DFT results

When ordered Sn0.25Si0.25Ge0.5 (P-4m2) is calculated with DFT (PBE), the mean atomic volume is 26 A^3/atom.

When Ca4Si5Ge3 (R3m) is calculated with r2SCAN meta-GGA, the mean atomic volume is 23 A^3/atom.